HSE06 gives barium cerium(IV) phosphate [C2/c, #15] a theoretical smallest valence-to-conduction band separation at the same k-point of 3.11 eV, a theoretical band gap with SOC of 2.98 eV and a theoretical minimum direct band gap with spin-orbit coupling of 2.98 eV.
r²SCAN predicts that Nb1 Ru4 Sc3 [I4/mmm, #139] has an absorption cross section per particle volume (C_abs/V) for a small sphere immersed in water, 400 to 700 nm of 10 μm²/μm³ and an absorption cross section per particle volume (C_abs/V) for a small sphere immersed in water, 700 to 1350 nm of 6.2 μm²/μm³.
r2SCAN+U+rVV10 gives Ag1 Br6 V2 [P-31m, #162] a Re(ε) at 633 nm of 4.5 and an imaginary dielectric function ε_2(633 nm) of 0.29.
r²SCAN gives Nb4 Pt1 Ta5 [P4/mmm, #123] a minimum tantalum–niobium bond distance d_min of 2.82 Å and a minimum tantalum–platinum bond distance d_min of 2.82 Å.